DFT results

PBEsol run on AlHfZn (I4mm) finished: ⟨ρλ⟩ (orientational average) = 11.58 10⁻¹⁶ Ω m², ab-plane ρ × λ = 9.280 10⁻¹⁶ Ω m², ρλ along the c-axis = 23.00 10⁻¹⁶ Ω m², VRH Poisson's ratio = 0.317, polycrystalline P-wave velocity = 4.358 km/s, v_t (polycrystal) = 2.255 km/s